First-principles data

* Ga5NAs4 in I-4: HISS bulk modulus B 96 GPa
* Ti2NbAlC2 in P63mc: r2SCAN DOS within ~0.4 eV of E$_{F}$ 0.326 states/eV per atom
* VTaNb in P3m1: PET-OMat-S (machine-learned potential) C$_{44}$ 28.39 GPa, ν$_{H}$ 0.449, v$_{L}$ (polycrystal) 4.283 km/s, polycrystalline transverse sound velocity 1.301 km/s, θ$_{D}$ from the mean sound velocity 172.2 K
* LaAg$_{5}$ in F$\bar{4}$3m: MACE-MPA-0 (machine-learned potential) (remark: without LO-TO splitting) top zone-centre optical mode 195 1/cm
* RbY$_{2}$InS$_{4}$ in P$\bar{6}$m2, ε$_{biax}$ = +1% in the (11$\bar{2}$0) plane: CHGNet 0.3.0 (machine-learned potential) atomic volume 27.3 Å³ per atom
* InNbCu$_{4}$ in F$\bar{4}$3m: HSE06 (remark: without LO-TO splitting) top zone-centre optical mode 305 1/cm
* NaICl$_{2}$ in P6$_{3}$/mmc: PET-OMAD-S+D3(BJ) (machine-learned potential) atomic volume 29.5 Å³ per atom
* K$_{2}$NaLiTe$_{2}$ in P$\bar{4}$m2: r2SCAN lattice constant a 4.955 angstrom, length of lattice vector c 8.001 angstrom, ρ 3.071 g/cm^3, mean nearest-neighbor separation 3.192 angstrom, average nearest-neighbor distance around Te (CN = 4) 3.011 angstrom